r²SCAN gives triclinic Fe<sub>2</sub>Rh<sub>5</sub>Ir<sub>2</sub> (space group P-1) a closest Fe–Rh contact distance of 2.64 Å and a closest Rh–Ir contact distance of 2.64 Å.
r²SCAN predicts that tetragonal Cs<sub>2</sub>BaPa<sub>2</sub>O<sub>7</sub> (space group I4/mmm) has a closest Pa–O contact distance of 2.01 Å, a closest Ba–O contact distance of 2.97 Å and a closest Cs–O contact distance of 3.10 Å.